Relaxed structures from a DFT study of these cases:
- a C vacancy with added 4 H near the interface of nitrided SiO2 on the polar faces of 4H-SiC
- a C vacancy near the interface of nitrided SiO2 on the polar faces of 4H-SiC

They can include metastable forms and reference structures, such as a clean host or a free molecule. Learned potentials proposed many of the starting structures, and made any amorphous part.

A periodic cell (C82H7N13O62Si122, charge +4), relaxed in r2SCAN:
286
Lattice="11.0972 0 0 -0.4268 11.089 0 -0.4669 -0.38 26.8402" pbc="T T T"
C 7.984 0.71 0.527
C 3.261 7.253 0.621
C 0.235 7.915 0.628
C 2.019 2.062 0.702
C 6.318 6.51 0.72
C 10.122 2.945 0.778
C 1.205 5.043 0.844
N 5.407 9.581 0.849
N 5.005 1.384 0.907
N 8.39 8.79 0.879
N 2.455 10.268 0.93
N 10.544 10.976 0.893
N 7.087 3.615 0.953
N 4.185 4.277 0.956
N 9.234 5.829 0.993
Si 7.111 10.03 1.216
Si 1.575 0.345 1.333
Si 9.717 1.15 1.278
Si 6.681 1.909 1.32
Si 3.749 2.584 1.331
Si 5.035 7.891 1.261
Si 2.001 8.603 1.316
Si 10.047 9.315 1.276
Si 4.147 10.781 1.333
Si 0.754 3.32 1.405
Si 8.767 4.132 1.404
Si 5.828 4.767 1.415
Si 2.933 5.482 1.402
Si -0.168 6.224 1.439
Si 8.054 7.088 1.39
C 1.583 0.379 3.236
C 9.69 1.132 3.199
C 6.714 1.863 3.219
C 3.715 2.593 3.24
C 4.987 7.769 3.164
C 1.999 8.489 3.195
C 10.135 9.23 3.193
C 7.135 10.026 3.157
C 4.15 10.738 3.228
C 0.742 3.33 3.282
C 8.827 4.088 3.28
C 5.851 4.828 3.285
C 2.88 5.557 3.269
C -0.128 6.282 3.289
C 7.97 7.056 3.265
Si 6.29 0.151 3.841
Si 6.701 8.306 3.843
Si 3.719 9.017 3.836
Si 0.721 9.751 3.849
Si 8.834 10.495 3.823
Si 3.294 0.879 3.859
Si 0.3 1.607 3.867
Si 8.406 2.357 3.869
Si 5.426 3.091 3.878
Si 2.451 3.824 3.892
Si 10.539 4.555 3.9
Si 7.551 5.324 3.905
Si 4.577 6.059 3.883
Si 1.584 6.767 3.867
Si 9.688 7.532 3.887
C 6.304 0.143 5.737
C 3.712 9.001 5.739
C 8.842 10.474 5.739
C 3.309 0.878 5.764
C 0.312 1.599 5.783
C 8.421 2.348 5.769
C 5.438 3.094 5.774
C 2.448 3.83 5.783
C 10.543 4.563 5.783
C 7.555 5.323 5.789
C 4.575 6.063 5.778
C 1.577 6.764 5.751
C 9.685 7.535 5.778
C 6.689 8.282 5.756
C 0.732 9.735 5.763
Si 1.615 0.376 6.326
Si 2.002 8.468 6.342
Si 4.184 10.734 6.33
Si 9.69 1.105 6.383
Si 6.717 1.862 6.395
Si 3.737 2.61 6.388
Si 0.735 3.343 6.384
Si 8.831 4.081 6.393
Si 5.852 4.825 6.409
Si 2.874 5.557 6.396
Si -0.135 6.292 6.389
Si 7.973 7.044 6.407
Si 4.992 7.779 6.402
Si 10.112 9.251 6.398
Si 7.132 9.995 6.388
C 1.977 8.432 8.225
C 4.191 10.745 8.21
C 1.568 0.362 8.293
C 9.687 1.101 8.27
C 6.707 1.866 8.291
C 3.733 2.611 8.28
C 0.714 3.356 8.273
C 8.819 4.086 8.269
C 5.841 4.828 8.303
C 2.866 5.556 8.286
C -0.15 6.303 8.271
C 7.968 7.046 8.304
C 4.977 7.785 8.307
C 10.11 9.254 8.303
C 7.126 9.998 8.293
Si 2.553 10.087 8.674
Si 7.978 0.632 8.934
Si 5.007 1.378 8.924
Si 2.034 2.206 8.879
Si 10.076 2.84 8.87
Si 7.126 3.6 8.934
Si 4.146 4.344 8.949
Si 1.148 5.109 8.892
Si 9.25 5.799 8.931
Si 6.261 6.552 8.947
Si 3.276 7.263 8.948
Si 0.265 8.001 8.943
Si 8.395 8.766 8.942
Si 5.423 9.502 8.933
Si 10.928 -0.127 8.951
H 2.038 0.407 9.31
H 2.628 10.052 10.125
C 2.045 2.056 10.748
C 10.076 2.835 10.719
C 7.991 0.642 10.835
C 5.035 1.436 10.823
C 7.133 3.624 10.829
C 1.144 5.1 10.756
C 9.235 5.793 10.833
C 6.238 6.574 10.843
C 8.382 8.79 10.838
C 5.346 9.53 10.848
C -0.084 -0.108 10.857
C 4.129 4.355 10.858
C 3.224 7.32 10.867
C 0.2 7.96 10.854
Si 0.706 3.338 11.178
H 3.168 -0.002 11.44
Si 9.703 1.153 11.467
Si 6.731 1.915 11.464
Si 3.711 2.63 11.487
Si 8.848 4.068 11.457
Si 5.851 4.843 11.497
Si 2.815 5.544 11.517
Si -0.174 6.235 11.514
Si 7.961 7.052 11.456
Si 4.945 7.78 11.52
Si 10.087 9.266 11.508
H 1.648 9.846 11.458
Si 7.104 10.02 11.483
Si 1.828 8.336 11.625
Si 4.278 10.883 11.592
Si 1.519 0.476 11.682
C 0.73 3.307 12.901
C 6.686 1.888 13.331
C 7.985 7.058 13.313
C 9.723 1.168 13.356
C 3.687 2.607 13.388
C 8.894 4.046 13.368
C 5.895 4.835 13.4
C 2.813 5.494 13.446
C 4.953 7.725 13.428
C 10.107 9.304 13.407
C 7.105 10.011 13.363
C 4.157 10.719 13.433
C -0.142 6.236 13.463
C 1.944 8.433 13.458
C 1.584 0.413 13.587
Si 2.204 3.73 13.922
Si -0.389 4.379 13.936
Si 6.278 0.17 14.026
Si 0.333 1.848 13.97
Si 8.402 2.362 13.965
Si 5.423 3.137 14.031
Si 7.651 5.332 13.952
Si 9.659 7.576 13.999
Si 6.687 8.263 14.002
Si 3.673 8.97 13.981
Si 8.799 10.551 13.984
Si 3.343 0.901 14.086
Si 4.541 5.961 14.087
Si 1.548 6.696 14.165
Si 0.696 9.715 14.151
C 0.725 3.31 15.23
H 6.688 8.258 15.48
O 8.413 2.197 15.595
O 7.942 5.447 15.555
O 3.465 8.943 15.592
O 8.561 10.744 15.607
N 6.325 0.433 15.744
O 3.655 0.992 15.69
O 4.542 5.685 15.712
N 9.487 7.768 15.697
N 5.385 3.122 15.775
N 1.627 6.767 15.913
N 0.721 9.403 15.872
Si 7.951 0.767 16.259
H 0.71 3.289 16.318
Si 5.08 1.49 16.359
Si 2.127 8.415 16.361
Si 8.976 6.304 16.47
O 10.352 5.427 16.7
Si 5.007 4.513 16.777
Si 10.448 8.76 16.759
Si 0.595 6.226 17.23
O 6.122 5.188 17.737
O 7.947 0.883 17.826
O 3.899 3.936 17.842
O 8.226 6.761 17.786
O 0.015 7.66 17.757
O 2.6 8.385 17.871
O 9.727 9.68 17.863
O 4.938 1.551 17.962
O 1.156 5.626 18.635
Si 6.872 6.358 18.57
O 5.963 7.689 18.707
O 0.296 0.627 18.832
Si 3.994 2.611 18.797
O 2.528 1.977 18.99
Si 7.631 0.394 19.336
Si 10.011 10.467 19.252
Si 2.482 8.84 19.411
O 6.038 10.349 19.355
O 2.085 10.404 19.388
Si 1.732 0.724 19.588
O 9.017 -0.228 19.844
Si 5.547 8.843 19.77
O 7.436 5.818 19.974
O 3.961 8.772 20.039
O 10.152 6.218 20.142
Si 0.69 6.358 20.053
O 1.444 7.811 20.13
O 7.412 1.747 20.183
O 4.63 2.864 20.246
O -0.369 9.78 20.571
Si 8.813 5.531 20.78
O 8.934 3.909 20.911
O 1.42 0.842 21.188
O 6.251 8.44 21.164
Si 7.932 2.721 21.382
O 1.213 5.602 21.395
Si 5.136 2.631 21.759
Si 0.212 10.648 21.835
O 6.559 3.38 21.962
O 5.404 1.073 22.148
O 8.597 6.174 22.245
O 7.565 10.453 22.189
O 8.682 1.846 22.53
Si 6.593 9.217 22.519
O 10.531 0.009 22.79
O 3.995 3.136 22.778
O 1.266 9.879 22.808
Si 8.985 0.329 23.004
Si 1.321 5.765 22.983
O 5.277 9.8 23.253
O 2.384 6.913 23.417
Si 5.26 0.235 23.52
Si 7.74 6.651 23.498
O 7.322 8.194 23.499
O 1.836 4.382 23.609
O 6.418 5.723 23.677
O -0.063 6.155 23.725
O 3.708 0.221 23.906
Si 3.198 3.661 24.057
Si 2.022 10.354 24.157
O 8.648 0.026 24.587
Si 2.999 7.543 24.745
O 6.132 0.867 24.765
O 4.209 4.684 24.821
Si 5.307 5.858 24.815
O 8.655 6.575 24.829
O 4.59 7.317 24.765
Si 10.134 6.048 25.044
O 2.54 9.049 24.962
O 1.489 0.12 25.138
O 2.664 2.532 25.095
O -0.055 2.171 25.194
O 8.25 2.394 25.346
Si 7.595 0.881 25.471
O 9.988 4.486 25.462
Si 1.42 1.652 25.651
Si 9.727 2.917 25.784
O 2.514 6.687 26.109
O -0.252 7.179 26.1
O 6.149 5.879 26.212
H 0.783 4.652 26.593

A periodic cell (C82H7N13O62Si122, charge +1, net moment 1 μB), relaxed in r2SCAN:
286
Lattice="11.0972 0 0 -0.4268 11.089 0 -0.4669 -0.38 26.8402" pbc="T T T"
C 7.979 0.708 0.534
C 2.019 2.066 0.707
C 6.338 6.522 0.748
C 3.281 7.294 0.685
C 0.204 7.957 0.676
C 10.123 2.947 0.786
N 5 1.385 0.913
C 1.211 5.067 0.854
N 8.37 8.792 0.877
N 5.401 9.573 0.856
N 2.445 10.257 0.933
N 10.537 10.978 0.888
N 7.089 3.616 0.963
N 4.189 4.292 0.965
N 9.245 5.832 1.001
Si 7.1 10.014 1.237
Si 1.57 0.332 1.343
Si 9.72 1.142 1.29
Si 6.676 1.911 1.334
Si 3.752 2.596 1.344
Si 5.024 7.859 1.264
Si 1.989 8.558 1.316
Si 10.041 9.296 1.279
Si 4.135 10.765 1.343
Si 0.758 3.341 1.408
Si 8.771 4.143 1.416
Si 5.837 4.785 1.424
Si 2.94 5.522 1.413
Si 8.045 7.084 1.394
Si -0.163 6.258 1.453
C 1.571 0.386 3.238
C 9.673 1.14 3.198
C 6.704 1.866 3.23
C 3.708 2.6 3.247
C 4.991 7.778 3.187
C 1.989 8.503 3.218
C 10.12 9.246 3.199
C 7.127 10.033 3.172
C 4.14 10.74 3.235
C 0.739 3.346 3.278
C 8.824 4.096 3.289
C 5.851 4.834 3.296
C 2.879 5.57 3.286
C -0.125 6.297 3.308
C 7.976 7.064 3.274
Si 6.695 8.304 3.847
Si 3.709 9.01 3.841
Si 8.834 10.493 3.83
Si 6.279 0.148 3.853
Si 3.284 0.878 3.865
Si 0.286 1.617 3.852
Si 8.4 2.361 3.873
Si 5.421 3.096 3.885
Si 2.448 3.836 3.894
Si 10.538 4.572 3.904
Si 7.551 5.336 3.911
Si 4.579 6.07 3.893
Si 1.586 6.791 3.889
Si 9.685 7.547 3.895
Si 0.715 9.743 3.851
C 0.279 1.627 5.742
C 8.835 10.486 5.746
C 6.287 0.147 5.754
C 3.287 0.88 5.765
C 8.404 2.36 5.775
C 5.426 3.099 5.785
C 2.44 3.84 5.788
C 10.536 4.585 5.79
C 7.55 5.332 5.798
C 4.576 6.069 5.788
C 1.583 6.791 5.785
C 9.685 7.547 5.789
C 6.691 8.288 5.764
C 3.712 9.008 5.754
C 0.722 9.742 5.755
Si 1.557 0.393 6.327
Si 9.679 1.117 6.375
Si 6.703 1.864 6.402
Si 3.723 2.605 6.387
Si 0.718 3.351 6.364
Si 8.823 4.093 6.393
Si 5.846 4.831 6.414
Si 2.874 5.569 6.403
Si -0.133 6.316 6.399
Si 7.975 7.057 6.41
Si 4.992 7.79 6.408
Si 2.006 8.511 6.384
Si 10.115 9.267 6.402
Si 7.129 10.003 6.393
Si 4.161 10.738 6.358
C 1.547 0.414 8.204
C 4.171 10.738 8.248
C 9.681 1.11 8.266
C 6.698 1.866 8.302
C 3.717 2.608 8.296
C 0.703 3.367 8.268
C 8.817 4.097 8.273
C 5.841 4.823 8.311
C 2.875 5.567 8.292
C -0.133 6.323 8.285
C 7.981 7.051 8.311
C 4.992 7.781 8.312
C 2.006 8.513 8.294
C 10.125 9.273 8.312
C 7.13 9.997 8.297
Si 2.434 10.273 8.729
Si 1.988 2.134 8.75
Si -0.123 -0.09 8.935
Si 7.978 0.629 8.931
Si 4.998 1.358 8.933
Si 10.065 2.842 8.851
Si 7.124 3.594 8.934
Si 1.16 5.115 8.88
Si 9.266 5.811 8.928
Si 6.273 6.548 8.946
Si 8.417 8.776 8.943
Si 5.426 9.497 8.943
Si 4.143 4.332 8.954
Si 3.291 7.283 8.958
Si 0.299 8.034 8.952
H 2.521 1.121 10.22
H 2.444 10.548 10.171
C 10.079 2.822 10.706
C 1.175 5.067 10.746
C 7.977 0.626 10.835
C 4.998 1.336 10.847
C 2.095 1.961 10.815
C 7.141 3.583 10.833
C 9.277 5.791 10.834
C 6.284 6.53 10.846
C 8.437 8.767 10.843
C -0.148 -0.082 10.861
C 4.154 4.291 10.871
C 3.293 7.215 10.87
C 0.299 8.001 10.867
C 5.46 9.467 10.852
Si 0.698 3.316 11.139
Si 9.674 1.143 11.45
Si 8.861 4.062 11.44
Si 7.999 7.038 11.447
H 3.099 9.62 11.383
Si 6.708 1.859 11.46
Si 3.764 2.578 11.532
Si 5.876 4.809 11.492
Si 2.856 5.501 11.505
Si -0.117 6.257 11.494
Si 4.999 7.734 11.505
Si 10.131 9.266 11.496
Si 7.147 9.986 11.472
Si 1.995 8.381 11.593
H 1.616 10.129 11.563
Si 4.245 10.702 11.577
Si 1.422 0.392 11.78
C 0.77 3.269 12.867
C 9.724 1.166 13.35
C 6.692 1.872 13.333
C 8.01 7.046 13.313
C 3.704 2.589 13.422
C 8.913 4.039 13.354
C 5.915 4.816 13.404
C 2.833 5.48 13.441
C -0.114 6.235 13.444
C 4.978 7.709 13.43
C 10.132 9.299 13.413
C 7.127 9.998 13.365
C 1.975 8.442 13.46
C 4.164 10.699 13.455
C 1.555 0.427 13.687
Si 8.412 2.354 13.946
Si 2.225 3.722 13.907
Si -0.363 4.377 13.878
Si 7.673 5.32 13.938
Si 6.285 0.152 14.01
Si 0.333 1.849 13.986
Si 5.446 3.119 14.031
Si 9.686 7.564 13.981
Si 6.712 8.25 13.991
Si 3.7 8.954 13.993
Si 8.818 10.544 13.974
Si 3.35 0.875 14.095
Si 4.564 5.947 14.072
Si 1.573 6.692 14.138
Si 0.72 9.704 14.165
C 0.721 3.342 15.197
H 6.722 8.24 15.472
O 8.422 2.199 15.585
O 7.958 5.43 15.55
O 3.504 8.892 15.615
O 8.59 10.744 15.608
N 6.348 0.417 15.744
O 3.675 0.974 15.708
O 4.557 5.669 15.708
N 9.52 7.747 15.691
N 5.411 3.104 15.784
N 1.633 6.737 15.908
N 0.751 9.377 15.892
Si 7.97 0.765 16.238
H 0.686 3.355 16.284
Si 5.105 1.471 16.352
Si 2.149 8.375 16.353
Si 8.988 6.293 16.457
O 10.351 5.408 16.732
Si 5.018 4.495 16.761
Si -0.621 8.735 16.755
Si 0.606 6.208 17.227
O 6.122 5.175 17.739
O 7.972 0.884 17.812
O 3.909 3.922 17.836
O 8.221 6.764 17.766
O 0.024 7.637 17.77
O 2.611 8.336 17.874
O 9.746 9.654 17.863
O 4.962 1.538 17.964
Si 6.874 6.354 18.55
O 1.161 5.612 18.646
O 5.958 7.682 18.698
O 0.29 0.621 18.827
Si 4.004 2.593 18.781
O 2.535 1.953 18.961
Si 10.013 10.452 19.244
Si 7.637 0.388 19.311
O 6.041 10.345 19.329
Si 2.482 8.82 19.398
O 2.075 10.384 19.357
Si 1.735 0.708 19.567
O 9.014 -0.246 19.828
Si 5.549 8.842 19.757
O 7.436 5.816 19.956
O 3.962 8.778 20.032
O 10.145 6.211 20.137
Si 0.687 6.349 20.059
O 1.445 7.806 20.134
O 7.412 1.736 20.166
O 4.614 2.845 20.242
O -0.368 9.783 20.573
Si 8.805 5.524 20.773
O 8.924 3.897 20.887
O 6.259 8.447 21.146
O 1.436 0.836 21.168
Si 7.919 2.713 21.368
O 1.194 5.612 21.412
Si 5.121 2.629 21.76
Si 0.216 10.657 21.836
O 6.546 3.385 21.932
O 5.417 1.077 22.148
O 8.573 6.153 22.233
O 7.586 10.439 22.177
O 8.66 1.842 22.519
Si 6.605 9.21 22.512
O 10.531 0.042 22.772
O 3.977 3.131 22.768
O 1.264 9.889 22.807
Si 8.979 0.331 23.01
Si 1.293 5.775 23.012
O 5.291 9.805 23.235
O 2.35 6.92 23.439
Si 5.269 0.235 23.523
Si 7.723 6.621 23.502
O 7.33 8.175 23.475
O 1.823 4.376 23.595
O 6.391 5.713 23.662
O -0.103 6.139 23.73
O 3.711 0.225 23.877
Si 3.184 3.665 24.058
Si 2.032 10.352 24.163
O 8.637 0.015 24.581
O 4.588 7.321 24.709
O 6.14 0.861 24.761
O 4.202 4.681 24.8
Si 5.297 5.864 24.829
O 8.626 6.538 24.82
Si 2.989 7.524 24.786
O 2.569 9.056 24.943
O 1.496 0.128 25.126
O 2.655 2.526 25.081
Si 10.119 6.057 25.087
O -0.059 2.162 25.198
O 8.259 2.375 25.342
Si 7.598 0.869 25.498
O 9.979 4.474 25.455
Si 1.417 1.652 25.669
Si 9.727 2.916 25.804
O 2.516 6.697 26.113
O -0.29 7.151 26.112
O 6.141 5.865 26.204
H 0.79 4.697 26.604

A periodic cell (C82H7N13O62Si122), relaxed in r2SCAN:
286
Lattice="11.0972 0 0 -0.4268 11.089 0 -0.4669 -0.38 26.8402" pbc="T T T"
C 7.988 0.715 0.529
C 2.027 2.074 0.701
C 6.345 6.532 0.745
C 3.289 7.303 0.681
C 0.211 7.966 0.673
C 10.13 2.954 0.781
C 1.218 5.077 0.845
N 5.009 1.393 0.904
N 8.378 8.801 0.873
N 5.41 9.58 0.85
N 2.453 10.266 0.925
N 10.545 10.986 0.881
N 7.096 3.624 0.953
N 4.197 4.301 0.954
N 9.252 5.841 0.992
Si 7.107 10.021 1.24
Si 1.578 0.339 1.343
Si 9.729 1.149 1.291
Si 6.684 1.918 1.332
Si 3.761 2.605 1.341
Si 5.031 7.868 1.266
Si 1.997 8.567 1.315
Si 10.048 9.305 1.281
Si 4.144 10.773 1.342
Si 0.765 3.35 1.404
Si 8.777 4.152 1.413
Si 5.845 4.794 1.42
Si 2.948 5.531 1.409
Si -0.156 6.268 1.449
Si 8.052 7.093 1.393
C 1.579 0.395 3.23
C 9.682 1.149 3.193
C 6.715 1.872 3.222
C 3.719 2.609 3.236
C 4.999 7.788 3.184
C 1.996 8.512 3.212
C 10.127 9.257 3.196
C 7.134 10.043 3.172
C 4.149 10.748 3.229
C 0.747 3.356 3.268
C 8.83 4.104 3.28
C 5.86 4.847 3.285
C 2.888 5.58 3.275
C -0.119 6.308 3.297
C 7.984 7.075 3.269
Si 3.716 9.02 3.843
Si 8.841 10.503 3.835
Si 6.284 0.157 3.858
Si 3.293 0.887 3.861
Si 0.296 1.626 3.852
Si 8.41 2.369 3.874
Si 5.436 3.107 3.876
Si 2.458 3.846 3.887
Si 10.544 4.583 3.897
Si 7.56 5.347 3.909
Si 4.587 6.079 3.891
Si 1.593 6.798 3.884
Si 9.693 7.559 3.895
Si 6.703 8.314 3.851
Si 0.723 9.754 3.852
C 0.29 1.637 5.734
C 8.841 10.496 5.748
C 6.289 0.154 5.759
C 3.299 0.892 5.751
C 8.417 2.367 5.772
C 5.449 3.113 5.762
C 2.453 3.85 5.769
C 10.541 4.597 5.77
C 7.561 5.345 5.792
C 4.584 6.08 5.783
C 1.588 6.795 5.771
C 9.693 7.561 5.785
C 6.698 8.299 5.764
C 3.717 9.016 5.751
C 0.731 9.754 5.75
Si 1.572 0.409 6.333
Si 9.696 1.126 6.384
Si 6.714 1.874 6.404
Si 3.748 2.619 6.366
Si 0.726 3.368 6.358
Si 8.834 4.102 6.392
Si 5.859 4.841 6.41
Si 2.88 5.574 6.398
Si -0.128 6.323 6.394
Si 7.984 7.07 6.412
Si 4.998 7.8 6.412
Si 2.009 8.512 6.379
Si 10.126 9.28 6.409
Si 7.133 10.013 6.403
Si 4.156 10.747 6.369
C 1.575 0.435 8.196
C 3.769 2.628 8.235
C 0.722 3.381 8.226
C 9.704 1.117 8.273
C 6.711 1.869 8.299
C 8.829 4.104 8.267
C 5.857 4.839 8.303
C 2.881 5.572 8.282
C -0.133 6.329 8.274
C 7.99 7.066 8.309
C 4.995 7.794 8.313
C 2.006 8.503 8.271
C 10.138 9.287 8.316
C 7.129 10.008 8.304
C 4.154 10.743 8.265
Si 2.408 10.264 8.733
Si 2.054 2.166 8.758
Si 10.099 2.856 8.848
Si -0.079 -0.076 8.948
Si 7.998 0.64 8.936
Si 4.997 1.37 8.929
Si 7.134 3.6 8.929
Si 4.156 4.337 8.937
Si 1.162 5.12 8.873
Si 9.271 5.819 8.926
Si 6.281 6.564 8.945
Si 8.424 8.794 8.949
Si 3.292 7.285 8.953
Si 0.304 8.032 8.951
Si 5.413 9.515 8.964
H 2.24 10.376 10.188
C 2.062 2.305 10.589
H 1.391 1.448 10.721
C 10.098 2.852 10.703
C 1.159 5.154 10.747
C 8.017 0.638 10.836
C 4.987 1.347 10.834
C 7.138 3.59 10.826
C 9.269 5.799 10.832
C 6.286 6.551 10.844
C 8.435 8.794 10.849
C -0.013 -0.065 10.882
C 4.158 4.298 10.856
C 3.303 7.202 10.864
C 0.294 7.995 10.865
C 5.389 9.518 10.871
Si 0.711 3.426 11.146
Si 9.755 1.149 11.447
Si 6.706 1.858 11.446
Si 8.86 4.061 11.431
Si 8.001 7.053 11.445
H 3.076 9.489 11.427
Si 3.71 2.566 11.468
Si 5.87 4.817 11.476
Si 2.859 5.498 11.494
Si -0.131 6.28 11.494
Si 4.995 7.758 11.501
Si 10.159 9.292 11.497
Si 7.118 10.01 11.47
Si 2 8.31 11.637
Si 4.059 10.765 11.611
H 1.352 9.761 11.8
Si 1.779 0.144 11.85
C 0.753 3.275 12.871
C 9.738 1.156 13.344
C 6.69 1.86 13.323
C 8.01 7.04 13.314
C 3.685 2.562 13.392
C 8.906 4.031 13.35
C 5.91 4.809 13.39
C 2.836 5.459 13.439
C 4.981 7.702 13.43
C 10.142 9.284 13.425
C 7.13 9.996 13.365
C -0.12 6.219 13.456
C 1.983 8.379 13.515
C 4.158 10.683 13.494
C 1.574 0.38 13.748
Si 8.416 2.342 13.929
Si 2.22 3.701 13.898
Si -0.368 4.353 13.893
Si 7.667 5.309 13.927
Si 6.283 0.14 14.004
Si 0.352 1.818 13.955
Si 5.431 3.106 13.998
Si 9.688 7.551 13.984
Si 6.714 8.247 13.986
Si 3.704 8.933 14.018
Si 8.83 10.537 13.965
Si 3.35 0.862 14.13
Si 4.564 5.939 14.058
Si 1.573 6.649 14.158
Si 0.726 9.67 14.2
C 0.727 3.308 15.2
O 7.944 5.417 15.547
H 6.726 8.24 15.467
O 8.429 2.192 15.574
O 3.516 8.853 15.645
O 8.601 10.735 15.604
N 6.359 0.416 15.743
O 3.687 0.991 15.742
O 4.566 5.674 15.702
N 9.523 7.72 15.702
N 5.413 3.107 15.761
N 1.63 6.683 15.933
N 0.76 9.327 15.929
Si 7.982 0.759 16.223
Si 5.128 1.479 16.348
H 0.707 3.299 16.289
Si 2.157 8.322 16.364
Si 8.981 6.267 16.454
Si 5.016 4.49 16.74
O 10.334 5.372 16.751
Si -0.617 8.693 16.773
Si 0.595 6.165 17.239
O 6.111 5.159 17.743
O 7.99 0.878 17.803
O 3.903 3.915 17.818
O 8.216 6.74 17.767
O 0.012 7.591 17.797
O 2.617 8.273 17.891
O 9.745 9.619 17.878
O 5.007 1.556 17.967
Si 6.867 6.338 18.544
O 1.152 5.575 18.665
O 5.954 7.671 18.695
O 0.295 0.602 18.817
Si 4.014 2.59 18.762
O 2.555 1.921 18.936
Si 10.014 10.438 19.241
Si 7.643 0.384 19.294
O 6.048 10.336 19.319
O 2.071 10.353 19.341
Si 2.485 8.791 19.399
Si 1.746 0.685 19.544
Si 5.552 8.836 19.749
O 9.019 -0.243 19.826
O 7.424 5.81 19.959
O 3.966 8.774 20.038
O 10.137 6.207 20.145
Si 0.68 6.334 20.061
O 7.407 1.728 20.156
O 4.598 2.853 20.237
O 1.447 7.786 20.15
O -0.369 9.778 20.577
Si 8.796 5.518 20.77
O 8.918 3.89 20.878
O 1.453 0.825 21.147
O 6.267 8.446 21.139
Si 7.911 2.707 21.356
O 1.183 5.595 21.418
Si 5.113 2.633 21.749
Si 0.223 10.66 21.827
O 6.541 3.384 21.918
O 5.411 1.082 22.14
O 8.569 6.141 22.234
O 7.602 10.429 22.175
O 8.651 1.84 22.511
Si 6.611 9.208 22.504
O 10.541 0.062 22.76
O 3.975 3.139 22.763
O 1.266 9.894 22.804
Si 8.985 0.332 23.005
Si 1.287 5.775 23.014
O 5.298 9.81 23.221
O 2.343 6.924 23.433
Si 5.275 0.239 23.516
Si 7.722 6.615 23.501
O 7.326 8.168 23.47
O 1.821 4.381 23.606
O 6.392 5.705 23.66
O -0.108 6.144 23.73
O 3.719 0.226 23.875
Si 3.186 3.668 24.058
Si 2.036 10.358 24.16
O 8.647 0.016 24.575
O 6.152 0.863 24.749
O 4.588 7.323 24.68
O 4.205 4.682 24.798
Si 5.296 5.869 24.825
O 8.626 6.541 24.819
Si 2.99 7.526 24.777
O 2.573 9.06 24.934
O 1.499 0.133 25.119
O 2.662 2.523 25.073
Si 10.119 6.062 25.091
O -0.052 2.169 25.191
O 8.268 2.376 25.332
O 9.981 4.477 25.448
Si 7.607 0.87 25.497
Si 1.422 1.656 25.67
Si 9.734 2.919 25.802
O 2.528 6.702 26.106
O -0.287 7.161 26.105
O 6.141 5.886 26.196
H 0.798 4.706 26.595
